Calculated properties

crystal; space group; system; method; remark; result
GaSb3STe5; R3m; -; optB88-vdW; -; E_form -0.19 eV atom⁻¹
Cu2ZnBr4; P-42m; at 3 GPa; DFT (PBEsol); without LO-TO splitting; top zone-centre optical mode 227 cm-1
TaAuAl; P-62m; -; SevenNet-0 (machine-learned potential); -; volume per atom 16.9 A^3/atom
Sr6S5Te; C2/m; -; HSE06 hybrid DFT; -; "density 3.868 g/cm³; ⟨dNN⟩ 2.993 Å; cell length a 7.541 Å; lattice constant b 13.05 Å; length of lattice vector c 7.529 Å; angle between the a and c axes of the conventional cell 109.5 degrees"
Ba8Ni3Pt; R-3m; -; r2SCAN meta-GGA; -; E_form -0.11 eV atom⁻¹
Zn3Ge5; R-3m; -; r2SCAN meta-GGA; -; "density 6.427 g/cm³; ⟨dNN⟩ 2.668 Å; cell length a 6.791 Å; length of lattice vector c 10.86 Å; average distance from the Ge site to its 6 nearest neighbors 2.668 Å"
Lu3ScB8; P6/mmm; -1% biaxial strain in the (11-20) plane; MACE-MPA-0 (machine-learned potential); -; volume per atom 10.7 A^3/atom
Cr2FeCo3Ga2C2; Fmmm; -; SevenNet-0 (machine-learned potential); -; "polycrystalline shear modulus in the Voigt-Reuss-Hill approximation 63.05 GPa; Young's modulus E in the Hill approximation 170.5 GPa; largest normal-mode wavenumber at the simulation cell's Brillouin-zone center 610.6 cm-1; ΔH_mix relative to CrCo2GaC (P4/mmm) and CrFe2GaC (P4/mmm) -0.338 meV atom⁻¹; Poisson's ratio from the Hill-averaged bulk and shear moduli 0.352; polycrystalline longitudinal sound velocity 6.010 km s⁻¹"